DFT results

| formula | space group | system | functional | result |
|---|---|---|---|---|
| In2AsP | #115 | temperature: 300 | r2SCAN+rVV10 | lattice thermal conductivity along the most conductive direction at 300 K (BTE, r2SCAN) 38.97 W/mK; average LTC at 300 K excluding isotope scattering, from r2SCAN Boltzmann transport calculations 38.12 W/mK; four-phonon scattering fraction for heat-carrying modes at 300 K from the Boltzmann transport equation with r2SCAN 33.0 %; thermal-conductivity-weighted median phonon mean free path at 300 K from r2SCAN BTE calculations 927.9 nm; a-axis lattice thermal conductivity at 300 K (r2SCAN, phonon BTE) 38.97 W/mK; component of the lattice thermal conductivity tensor along b at 300 K (DFT-r2SCAN, BTE) 38.97 W/mK |
| Li2SnS2 | P-3m1 | - | r2SCAN | V/N 19.6 Å³ per atom |